DFT results

We ran MS-B86bl on LaScSe2 (R-3m) (on the lattice of YScSe2) and found that its density of states within about 0.2 eV of the Fermi level is 0.533 states/eV per atom and its mean Fermi velocity is 6.181 10⁵ m/s.

When trigonal S₂Te₄Ti₃ (P3m1, #156) (under 2 GPa) is calculated with BEEF-vdW, the theoretical band gap is 0.00 eV.